At the DFT-r2SCAN level, AgHg2GaS4 (#121) shows a binding energy of a hydrogen-like donor of 4.2 meV, an orbital radius of a hydrogen-like donor of 99.0 Å and a static permittivity that screens a point charge of 17.5. At the DFT-r2SCAN level, Sr2ZnMoO6 (#87) shows a binding energy of a hydrogen-like donor of 54.3 meV, an orbital radius of a hydrogen-like donor of 3.9 Å and a static permittivity that screens a point charge of 34.3. At the r2SCAN+rVV10 level, ordered ZnSe0.8S0.2 (#160) shows a binding energy of a hydrogen-like donor of 24.0 meV, an orbital radius of a hydrogen-like donor of 32.5 Å and a static permittivity that screens a point charge of 9.2. According to r2SCAN+rVV10, Mg2In2Te5 (C2) has a binding energy of a hydrogen-like donor of 30.7 meV, an orbital radius of a hydrogen-like donor of 24.4 Å and a static permittivity that screens a point charge of 9.6. At the r2SCAN+rVV10 level, MgHgZn2Se4 (#82) shows a binding energy of a hydrogen-like donor of 15.3 meV, an orbital radius of a hydrogen-like donor of 43.4 Å and a static permittivity that screens a point charge of 10.8. At the r2SCAN+rVV10 level, Mg4ZnSe5 (Cmc21) shows a binding energy of a hydrogen-like donor of 60.2 meV, an orbital radius of a hydrogen-like donor of 16.8 Å and a static permittivity that screens a point charge of 7.1. At the DFT-r2SCAN level, GaAlP2 (P-4m2) shows a binding energy of a hydrogen-like donor of 74.2 meV, an orbital radius of a hydrogen-like donor of 9.2 Å and a static permittivity that screens a point charge of 10.5. At the DFT-r2SCAN level, LaSbO4 (P21/c) shows a binding energy of a hydrogen-like donor of 50.4 meV, an orbital radius of a hydrogen-like donor of 9.6 Å and a static permittivity that screens a point charge of 15.1. At the DFT-r2SCAN level, sulvanite-type Cu3TaSe4 shows a binding energy of a hydrogen-like donor of 355.2 meV, an orbital radius of a hydrogen-like donor of 2.93 Å and a static permittivity that screens a point charge of 6.8. According to DFT-r2SCAN, orthorhombic perovskite LaInO3 has a binding energy of a hydrogen-like donor of 14.97 meV, an orbital radius of a hydrogen-like donor of 19.4 Å and a static permittivity that screens a point charge of 24.5. According to DFT-r2SCAN, ordered Mg0.2Zn0.8S (#82) has a binding energy of a hydrogen-like donor of 50.2 meV, an orbital radius of a hydrogen-like donor of 17.8 Å and a static permittivity that screens a point charge of 8.0. According to DFT-r2SCAN, SrAg2GeS4 (#23) has a binding energy of a hydrogen-like donor of 27.6 meV, an orbital radius of a hydrogen-like donor of 20.4 Å and a static permittivity that screens a point charge of 12.8.